Compound, Space group, Functional, Remark, Highest Γ-point phonon frequency [cm⁻¹]
indium niobium oxide (InNbO3), R3m, r²SCAN, without LO-TO splitting, 606